Computed values

* ZrGe$_2$O$_6$ (P$\bar{3}$1m, trigonal): r²SCAN rms atomic displacement of zirconium per Cartesian direction at 0 K 0.033 Å, rms atomic displacement of germanium per Cartesian direction at 0 K 0.032 Å, rms atomic displacement of oxygen per Cartesian direction at 0 K 0.050 Å
* Cs3AlTe3 (P21/c): r²SCAN+rVV10 rms atomic displacement of cesium per Cartesian direction at 0 K 0.055 Å, rms atomic displacement of aluminum per Cartesian direction at 0 K 0.056 Å, rms atomic displacement of tellurium per Cartesian direction at 0 K 0.048 Å
* Hg$_3$AsS$_4$Cl (P6$_3$mc, hexagonal): r²SCAN+rVV10 rms atomic displacement of mercury per Cartesian direction at 0 K 0.045 Å, rms atomic displacement of arsenic per Cartesian direction at 0 K 0.046 Å, rms atomic displacement of sulfur per Cartesian direction at 0 K 0.054 Å, rms atomic displacement of chlorine per Cartesian direction at 0 K 0.067 Å
* SrPdIn$_4$ (Cmcm, orthorhombic): r²SCAN rms atomic displacement of strontium per Cartesian direction at 0 K 0.045 Å, rms atomic displacement of palladium per Cartesian direction at 0 K 0.041 Å, rms atomic displacement of indium per Cartesian direction at 0 K 0.044 Å